First-principles data

When monoclinic CsHSO4 (-0.8% uniaxial strain parallel to [100]) is calculated with DFT-PBEsol, the distance from hydrogen to the furthest atom in its first coordination sphere is 1.076 Å and the mean transverse normal strain is 0.178 %.
When Na2H2OSe (Pm) (at 4 GPa) is calculated with DFT (LDA), the distance from hydrogen to the furthest atom in its first coordination sphere is 1.502 Å and the volume strain εV is -12.58 %.
When BaTiTe2H2 (Pmm2) (+1.5% (100) biaxial strain) is calculated with DFT-PBE, the distance from hydrogen to the furthest atom in its first coordination sphere is 2.053 Å and the out-of-plane strain normal to (100) is -0.719 %.
When H3AlO3 (P212121) is calculated with DFT-PBE, the distance from hydrogen to the furthest atom in its first coordination sphere is 1.002 Å.